First-principles data

| formula | symmetry | method | calculated minimum direct gap minus fundamental gap from G0W0, excluding exciton binding [eV] |
|---|---|---|---|
| lithium tetracyanoborate | P4̄3m, cubic | G0W0 from r²SCAN | 0.12 |
| Mg₂Ge₃O₈ | C2/m, monoclinic | G0W0 from r²SCAN | 0.28 |
| MgHg3S4 | P-43m | G0W0 from r²SCAN | 0.00 |
| BaSnS₂ | P2₁/c, monoclinic | G0W0 from r²SCAN | 0.14 |
| SiPN3 | Cc | G0W0 from r²SCAN | 0.08 |
| pyrite-type MgSe₂ | - | G0W0 from r²SCAN | 0.19 |
| Ca3Al2N4 | C2/c | G0W0 from r²SCAN | 0.00 |
| Hg2ZnS3 | Cmc21 | G0W0 from r²SCAN | 0.00 |
| ordered Mg₀.₇₅Zn₀.₂₅Se | I4̄2m, tetragonal | G0W0 from r²SCAN | 0.00 |
| CaSc2O4 | Pnma | G0W0 from r²SCAN | 0.00 |
| Hg₂BeTe₃ | Cmc2₁, orthorhombic | G0W0 from r²SCAN | 0.00 |
| beta-lithium gallium oxide | - | G0W0 from r²SCAN | 0.00 |
| gallium(II) sulfide | R3̄m, rhombohedral | G0W0 from r²SCAN | 0.08 |
| strontium tellurate | Pbcn, orthorhombic | G0W0 from r²SCAN | 0.01 |
| ordered Mg₀.₄Cd₀.₆Se | I4̄m2, tetragonal | G0W0 from r²SCAN | 0.00 |
| MgZn₂S₃ | Cmc2₁, orthorhombic | G0W0 from r²SCAN | 0.00 |
| YGaN₂ | Pmc2₁, orthorhombic | G0W0 from r²SCAN | 0.15 |
| rocksalt potassium chloride | Fm3̄m, cubic | G0W0 from r²SCAN | 0.00 |
| sodium metathioborate | R3̄c, rhombohedral | G0W0 from r²SCAN | 0.02 |
| LiBS₃ | Pnma, orthorhombic | G0W0 from r²SCAN | 0.20 |
| NaTlO₂ | R3̄m, rhombohedral | G0W0 from r²SCAN | 0.11 |
| zirconium orthosilicate | I4₁/amd, tetragonal | G0W0 from r²SCAN | 0.28 |
| digallium tritelluride | Cc, monoclinic | G0W0 from r²SCAN | 0.20 |
| CdAl4Sb4S | R3m | G0W0 from r²SCAN | 0.00 |